DFT results

HSE06 hybrid DFT gives tetragonal Pb4HgTe5 in I4/mmm, no. 139 (remark: doubtful: the average over energy may be far from the value at the Fermi level itself, and can even change the other way) a density of states within about 0.2 eV of the Fermi level of 0.090 states/eV per atom.
MACE-MPA-0 (machine-learned potential) gives cubic UNi4Al in F-43m, no. 216 ((001) in-plane biaxial strain of +3%, no out-of-plane cell relaxation) (remark: without LO-TO splitting) a highest zone-center phonon of 297 cm⁻¹.